HISS + one-dimensional multiphonon theory with HSE06 coupling run on silicon-I, S_Si–Ge_Si center, net spin 1 μB at charge +1 and 0 μB at charge 0 (remark: other routes probably dominate; such values missed their lab check badly, and real capture can be far faster) finished: direct multiphonon electron capture cross-section at 300 K, charge state +1 = 6.7e-15 cm²